formula	symmetry	system	functional	remark	result
tetragonal beryllium hypophosphite	P4_12_12, no. 92	(104) face, outermost layer H, subsurface H4O	r2SCAN+rVV10	-	surface energy 0.44 J/m²
Y1.5Gd0.5BiO2	I4/mmm, no. 139	substitutionally disordered alloy	DFT-r2SCAN	-	mean sizes of spin moments in atomic spheres (Gd) 6.84 μB
orthorhombic Mn5Fe3	Cmmm, no. 65	(110) face, outermost layer Mn, subsurface Fe	DFT-r2SCAN	-	work function 3.74 eV
monoclinic Gd2Ti4O11	C2/c, no. 15	(100) face, outermost layer O, subsurface Gd, from the bulk band edges	DFT-HSE06	-	ionization potential 7.78 eV
δ-germanium disulfide	-	interstitial Ge (Ge_i)	r2SCAN+rVV10 with HSE06 band edges	further charges may be stable	emission width at 300 K (hole capture at charge +1) 0.54 eV
TiNb3B4	Pmm2	(001) surface, ending in Nb over B, B, Nb and Nb	DFT-r2SCAN	-	work function 3.98 eV
PbSe0.886Te0.114	Fm-3m, no. 225	substitutionally disordered alloy	r2SCAN+rVV10	-	energy of formation -0.64 eV per atom
wurtzite zinc oxide	-	In-Mg pair (In_Zn–Mg_Zn)	DFT-HSE06	-	binding energy (positive if they attract) (In_Zn(+1) + Mg_Zn(0) → In_Zn–Mg_Zn(+1)) 0.00 eV
MgHgCd2S4	I-42m	(110) surface, ending in Cd2S2 over MgHgS2, from the bulk band edges	DFT-HSE06	-	ionization potential 6.71 eV
tetragonal V3Cr2Ga	P4/mmm, no. 123	(101) face, outermost layer 0.5 Cr (out of VCr), subsurface VCr0.5 (out of VCr) and VGa	DFT-r2SCAN	-	work function 3.76 eV
monoclinic CuMg5O6	C2/m, no. 12	(021) face, outermost layer a half layer of O, subsurface a half layer of Cu, a half layer of O and Mg, from the bulk band edges	DFT-HSE06	-	electron affinity 2.70 eV
monoclinic Sr5Ge2N6	C2/c, no. 15	interstitial Sr (Sr_i)	r2SCAN with HSE06 band edges	further charges may be stable	transition level above valence band (+2/+1) 2.48 eV; transition level below conduction band (+2/+1) 0.03 eV; transition level above valence band (+1/0) 2.50 eV; transition level below conduction band (+1/0) 0.01 eV